At the DD-r²SCAN level, Nb on In's site in zinc-blende InP (space group F-43m) (net spin 1 μB at charge +1 and 2 μB at charge 0) shows a ΔQ (+1/0) of 1.38 amu^½ Å and a largest single-atom relaxation between charge states +1 and 0 of 0.05 angstrom.
At the DFT (r2SCAN) level, N_S in zinc-blende ZnS (space group F-43m) (net spin 0 μB at charge +1 and 1 μB at charge 0) (remark: it has rearranged away from the named sites; one charge would lose its carrier to a band) shows a ΔQ (+1/0) of 10.61 amu^½ Å and a largest single-atom relaxation between charge states +1 and 0 of 0.97 angstrom.
At the hybrid DFT (HSE06) level, O vacancy close to the GaN(1-100)/SiO2 interface (2.3 Å into the amorphous SiO2 from interface 1, at a site bonded to 2 Si) (remark: one site in one model; a metastable level; this method missed its lab check; includes rebonding) shows a ΔQ (+1/0) of 10.5 amu^½ Å.
According to hybrid DFT (HSE06), H_i near the interfaces of Hf0.5Zr0.5O2 with a SiO2 interlayer on Si(001) (2.3 Å into the amorphous Hf0.5Zr0.5O2 from interface 2, the first interface of SiO2 with Hf0.5Zr0.5O2, bonded to 1 O at charge +1, bonded to 2 Hf at charge -1) (remark: one site in one model; one charge is only metastable; the glass itself may hold the carrier; includes a wider rearrangement of the stack; the H stays a proton, with its electrons on the stack's own atoms; not converged with the cell's size; this method missed its lab check; includes rebonding) has a ΔQ (+1/0) of 16.5 amu^½ Å.
At the DFT (r2SCAN) level, C on N's site next to a vacancy of N in beta-Si3N4 (space group P63/m) (on the N site with 3 Si neighbours at a mean 1.74 Å and the N site with 3 Si neighbours at a mean 1.74 Å, net spin 0 μB at charge -2 and 1 μB at charge -3) (remark: the pair isn't bound at some charges) shows a ΔQ (-2/-3) of 1.43 amu^½ Å and a largest single-atom relaxation between charge states -2 and -3 of 0.16 angstrom.
According to DD-r²SCAN, S_O in ordered Hf0.5Zr0.5O2 (space group Pc) (on the O site with 2 Hf + 2 Zr neighbours at a mean 2.19 Å, net spin 0 μB at charge +6 and 1 μB at charge +5) (remark: it has rearranged away from the named sites; one charge is never the lowest (negative U); an unsure charge correction; a lower structure may be missing) has a ΔQ (+6/+5) of 4.00 amu^½ Å and a largest single-atom relaxation between charge states +6 and +5 of 0.42 angstrom.
According to HISS, Ag_Zr in monoclinic zirconium dioxide (space group P2_1/c) (net spin 1 μB at charge 0 and 0 μB at charge -1) (remark: one charge is never the lowest (negative U); the same atoms are lower as another defect) has a ΔQ (0/-1) of 2.84 amu^½ Å and a largest single-atom relaxation between charge states 0 and -1 of 0.19 angstrom.
At the HISS level, Re on Al's site in alpha-Al2O3 (space group R-3c) (net spin 3 μB at charge +1 and 2 μB at charge 0) shows a ΔQ (+1/0) of 0.98 amu^½ Å and a largest single-atom relaxation between charge states +1 and 0 of 0.08 angstrom.
According to hybrid DFT (HSE06), interstitial C near the interface of HfO2/SiO2 on Si(001) (model 2) (0.1 Å into the amorphous SiO2 from interface 3, the second interface of SiO2 with HfO2, bonded to 2 O + 1 Si at charge +2, bonded to 1 Hf + 1 O + 1 Si at charge -1) (remark: one site in one model; a metastable level; includes a wider rearrangement of the stack; not converged with the cell's size; this method missed its lab check; includes rebonding) has a ΔQ (+1/0) of 23.7 amu^½ Å.
At the HISS level, the F_N–H_i pair in wurtzite gallium nitride (space group P6_3mc) (net spin 0 μB at charge +3 and 1 μB at charge +2) (remark: one charge is never the lowest (negative U); the pair isn't bound at some charges) shows a ΔQ (+3/+2) of 3.51 amu^½ Å and a largest single-atom relaxation between charge states +3 and +2 of 0.67 angstrom.
According to DD-r²SCAN, the Ga_Si–Mn_i pair in diamond cubic silicon (space group Fd-3m) (net spin 5 μB at charge +1 and 4 μB at charge 0) has a ΔQ (+1/0) of 1.06 amu^½ Å and a largest single-atom relaxation between charge states +1 and 0 of 0.07 angstrom.
At the DD-r²SCAN level, the Mg_Al–H_i pair in 2H-aluminum nitride (net spin 0 μB at charge 0 and 1 μB at charge -1, in a metastable form at charge -1) (remark: one charge is never the lowest (negative U)) shows a ΔQ (0/-1) of 1.61 amu^½ Å and a largest single-atom relaxation between charge states 0 and -1 of 0.77 angstrom.
According to hybrid DFT (HSE06), the As_Si–Cl_C pair in 4H-silicon carbide (space group P6_3mc) (on the hexagonal site of Si and the quasi-cubic site of C, net spin 1 μB at charge +3 and 0 μB at charge +2) (remark: the pair isn't bound at some charges) has a ΔQ (+3/+2) of 2.05 amu^½ Å and a largest single-atom relaxation between charge states +3 and +2 of 0.22 angstrom.
At the HSE06+D3(BJ) level, an S vacancy near the interface of amorphous HfO2 on monolayer MoS2 (1.5 Å into the monolayer MoS2 from interface 2, at a site bonded to 3 Mo) (remark: one site in one model; a broken-symmetry spin state; this method missed its lab check) shows a ΔQ (-1/-2) of 1.6 amu^½ Å.
According to hybrid DFT (HSE06), the Zr_Si–V_O pair in alpha-quartz silica (net spin 0 μB at charge +2 and 1 μB at charge +1, in a metastable form at charge +2) (remark: one charge is never the lowest (negative U)) has a ΔQ (+2/+1) of 8.56 amu^½ Å and a largest single-atom relaxation between charge states +2 and +1 of 1.16 angstrom.
According to DD-r²SCAN, the Bi_Ge–S_Ge pair in diamond-cubic germanium (net spin 1 μB at charge 0 and 0 μB at charge -1) (remark: it has rearranged away from the named sites; one charge is never the lowest (negative U)) has a ΔQ (0/-1) of 5.58 amu^½ Å and a largest single-atom relaxation between charge states 0 and -1 of 0.40 angstrom.
At the hybrid DFT (HSE06) level, hydrogen interstitial close to the amorphous HfO2/amorphous Al2O3 interface (1.9 Å into the amorphous Al2O3 from interface 1, bonded to 1 O at charge +1, bonded to 2 Al at charge -1) (remark: one site in one model; not converged with the cell's size; this method missed its lab check; includes rebonding) shows a ΔQ (+1/-1) of 18.2 amu^½ Å.
At the hybrid DFT (HSE06) level, the In_Zn–V_Zn pair in wurtzite zinc oxide (space group P6_3mc) (net spin 1 μB at charge 0 and 0 μB at charge -1) shows a ΔQ (0/-1) of 2.44 amu^½ Å and a largest single-atom relaxation between charge states 0 and -1 of 0.16 angstrom.
According to hybrid DFT (HSE06), interstitial O near the a-SiO2/a-InGaZnO4 interface (model 2) (4.0 Å into the amorphous InGaZnO4 from interface 2, bonded to 2 In + 1 Zn at charge +2, bonded to 2 In + 1 Zn at charge -2) (remark: one site in one model; a metastable level; the glass itself may hold the carrier; the defect moves or rebonds away from this site; not converged with the cell's size; its depth differs with its charge; this method missed its lab check; includes rebonding) has a ΔQ (0/-1) of 21.7 amu^½ Å.
At the DD-r²SCAN level, Cr_C in C (carbon) (space group Fd-3m) (net spin 2 μB at charge 0 and 1 μB at charge -1) shows a ΔQ (0/-1) of 0.18 amu^½ Å and a largest single-atom relaxation between charge states 0 and -1 of 0.01 angstrom.
At the hybrid DFT (HSE06) level, the H_i–O_i pair in β-gallium(III) oxide (space group C2/m) (net spin 0 μB at charge +1 and 1 μB at charge 0) (remark: one charge is never the lowest (negative U)) shows a ΔQ (+1/0) of 5.15 amu^½ Å and a largest single-atom relaxation between charge states +1 and 0 of 0.69 angstrom.
At the hybrid DFT (HSE06) level, interstitial O near the interface of orthorhombic Hf0.5Zr0.5O2(100) on amorphous SiO2 (0.1 Å into the orthorhombic Hf0.5Zr0.5O2 from interface 1, bonded to 2 Hf + 1 Zr at charge +1, bonded to 1 Hf + 1 Si + 1 Zr at charge -2) (remark: one site in one model; the defect moves or rebonds away from this site; this method missed its lab check; includes rebonding) shows a ΔQ (0/-2) of 13.5 amu^½ Å.
According to DD-r²SCAN, V_O in rutile titanium dioxide (space group P4_2/mnm) (net spin 0 μB at charge +2 and 1 μB at charge +1) (remark: depends on the cell's size) has a ΔQ (+2/+1) of 1.64 amu^½ Å and a largest single-atom relaxation between charge states +2 and +1 of 0.12 angstrom.
According to HISS, B_Be in wurtzite beryllium oxide (net spin 1 μB at charge -2 and 0 μB at charge -3, in a metastable form at charge -3) (remark: it has rearranged away from the named sites; one charge is never the lowest (negative U)) has a ΔQ (-2/-3) of 2.17 amu^½ Å and a largest single-atom relaxation between charge states -2 and -3 of 0.29 angstrom.
At the hybrid DFT (HSE06) level, the W_Hf–H_i pair in monoclinic hafnia (net spin 1 μB at charge 0 and 2 μB at charge -1) shows a ΔQ (0/-1) of 3.38 amu^½ Å and a largest single-atom relaxation between charge states 0 and -1 of 0.29 angstrom.
According to hybrid DFT (HSE06), a vacant arsenic site near the boundary between the Al2O3 overlayer and indium-terminated InAs(001) (2.0 Å into the InAs from interface 1, the upper cation-terminated (001) face of InAs against Al2O3, at a site bonded to 4 In) (remark: one site in one model; one charge is only metastable; includes a wider rearrangement of the stack; the defect moves or rebonds away from this site; not converged with the cell's size; this method missed its lab check; includes rebonding) has a ΔQ (-1/-3) of 38.8 amu^½ Å.
According to hybrid DFT (HSE06), an As vacancy near the interface of HfO2 on GaAs(110) (0.9 Å into the GaAs from interface 1, the upper (110) face of GaAs against HfO2, at a site bonded to 3 Ga + 1 Hf) (remark: one site in one model; one charge is only metastable; includes a wider rearrangement of the stack; not converged with the cell's size; this method missed its lab check; includes rebonding) has a ΔQ (+3/+1) of 30.5 amu^½ Å.
According to DFT (r2SCAN), F on O's site in ZrSiO4 (space group I41/amd) (net spin 0 μB at charge +1 and 1 μB at charge 0) (remark: one charge is never the lowest (negative U)) has a ΔQ (+1/0) of 1.38 amu^½ Å and a largest single-atom relaxation between charge states +1 and 0 of 0.17 angstrom.
At the HISS level, Si_P in zinc-blende gallium phosphide (space group F-43m) (net spin 1 μB at charge 0 and 0 μB at charge -1) shows a ΔQ (0/-1) of 1.71 amu^½ Å and a largest single-atom relaxation between charge states 0 and -1 of 0.12 angstrom.
At the hybrid DFT (HSE06) level, interstitial O near the interface of amorphous HfO2 on amorphous InGaZn4O7 (5.1 Å into the amorphous InGaZn4O7 from interface 2, bonded to 2 Ga + 2 Zn at charge 0, bonded to 2 Ga + 2 Zn at charge -2) (remark: one site in one model; a metastable level; the glass itself may hold the carrier; the defect moves or rebonds away from this site; this method missed its lab check; includes rebonding) shows a ΔQ (0/-1) of 5.3 amu^½ Å.
According to hybrid DFT (HSE06), an interstitial H defect in the near-interface region of an amorphous Al2O3/bixbyite In2O3(001) stack (2.1 Å into the bixbyite In2O3 from interface 1, bonded to 1 O at charge +1, bonded to 1 In at charge -1) (remark: one site in one model; one charge is only metastable; not converged with the cell's size; its depth differs with its charge; this method missed its lab check; includes rebonding) has a ΔQ (+1/-1) of 9.3 amu^½ Å.
At the HISS level, Co on Sn's site in rutile SnO2 (space group P42/mnm) (net spin 3 μB at charge 0 and 4 μB at charge -1, in a metastable form at charge 0) shows a ΔQ (0/-1) of 1.63 amu^½ Å and a largest single-atom relaxation between charge states 0 and -1 of 0.13 angstrom.